[LDA] Na4SSe (P4/mmm), +2% biaxial strain in the (001) plane: hole eff. mass (directional harmonic avg.) = 0.742 m₀, strain-induced change in total energy = 3.504 meV/atom, ⟨σ_∥⟩ (tension positive) = 1.169 GPa
[rev-vdW-DF2] Ge2BiSbTe5 (R3m, no. 160), -1.5% isotropic strain within the (0001) plane: volume per atom = 31 Å³/atom